Computed values

crystal & symmetry & theory & result \\
\hline
MgRhAsO6 & P-31c & r²SCAN & O 2p orbital occupancy per atom 4.9; mean energy of the filled oxygen 2p states measured from the valence band edge -3.58 eV \\
monoclinic AlLaSe$_2$ & Pm & r²SCAN & La 5d orbital occupancy per atom 2.0; La 4f orbital occupancy per atom 0.2; mean energy of the filled lanthanum 4f states measured from the valence band edge -2.18 eV; Al 3p orbital occupancy per atom 1.6; Se 4p orbital occupancy per atom 4.5; mean energy of the filled selenium 4p states measured from the valence band edge -3.80 eV \\
cubic Cr$_4$CuMnS$_8$ & F$\bar{4}$3m & r²SCAN & S 3p orbital occupancy per atom 4.7; mean energy of the filled sulfur 3p states measured from the Fermi level -3.38 eV \\
hexagonal AlAm$_3$NiS$_7$ & P6$_3$ & r²SCAN & Ni 3d orbital occupancy per atom 8.5; mean energy of the filled nickel 3d states measured from the valence band edge -2.57 eV; Al 3p orbital occupancy per atom 1.6; Am 6d orbital occupancy per atom 1.9; Am 5f orbital occupancy per atom 6.4; mean energy of the filled americium 5f states measured from the valence band edge -0.82 eV \\
triclinic EuNaO$_9$P$_3$ & P$\bar{1}$ & r²SCAN & O 2p orbital occupancy per atom 4.6; mean energy of the filled oxygen 2p states measured from the valence band edge -7.72 eV \\
monoclinic F$_6$O$_{10}$Pr$_4$Se$_3$ & C2/c & r²SCAN & Pr 5d orbital occupancy per atom 1.0; mean energy of the filled praseodymium 5d states measured from the valence band edge -3.42 eV; Se 4p orbital occupancy per atom 1.9; mean energy of the filled selenium 4p states measured from the valence band edge -4.63 eV; O 2p orbital occupancy per atom 4.8; mean energy of the filled oxygen 2p states measured from the valence band edge -2.22 eV \\
hexagonal Ge$_2$Ni$_3$Sc & P6/mmm & r²SCAN & Ge 4p orbital occupancy per atom 3.1; mean energy of the filled germanium 4p states measured from the Fermi level -4.41 eV \\
orthorhombic Ag$_5$GaPd$_6$ & Immm & r²SCAN & Pd 4d orbital occupancy per atom 9.5; mean energy of the filled palladium 4d states measured from the Fermi level -2.31 eV; Ag 4d orbital occupancy per atom 9.8; mean energy of the filled silver 4d states measured from the Fermi level -4.26 eV; Ga 4s orbital occupancy per atom 1.2; mean energy of the filled gallium 4s states measured from the Fermi level -6.93 eV \\